Simulation summary

trigonal Tl<sub>3</sub>NiMn<sub>2</sub>Cl<sub>9</sub> (#164) by r2SCAN+U -> occupation n_6s per Tl atom 2.0, occupied Tl 6s band centre relative to the VBM -2.79 eV, occupation n_6p per Tl atom 0.7, occupation n_3d per Ni atom 8.3, occupied Ni 3d band centre relative to the VBM -3.12 eV, occupation n_3d per Mn atom 5.2
monoclinic Lu<sub>2</sub>Cr<sub>2</sub>C<sub>3</sub> (#12) by r2SCAN meta-GGA -> occupation n_5d per Lu atom 2.1, occupation n_4f per Lu atom 14, centre of gravity of the occupied Lu 4f states with respect to the Fermi energy -4.43 eV, occupation n_3d per Cr atom 5.0, centre of gravity of the occupied Cr 3d states with respect to the Fermi energy -2.82 eV, occupation n_2p per C atom 3.2